At the r2SCAN meta-GGA level, chalcopyrite copper gallium telluride (I4̄2d) shows a net magnetic moment of 0.00 μB/atom. At the r2SCAN meta-GGA level, LuRh₃B₂ (P6/mmm) shows a net magnetic moment of 0.00 μB/atom. According to r2SCAN meta-GGA, TaCo2Pd (R-3m) has a net magnetic moment of 0.00 μB/atom. At the r2SCAN meta-GGA level, La3Cu3Bi4 (I-43d) shows a net magnetic moment of 0.00 μB/atom.